Computed values

## Co3NiSi8 (Pmmm, #47), Fe atom occupying a Co lattice site (Fe_Co) (site 2 of 2), substituted fraction x = 1/6
DFT-LDA results
average DOS within approximately ±0.4 eV of the Fermi level: 0.307 states/eV per atom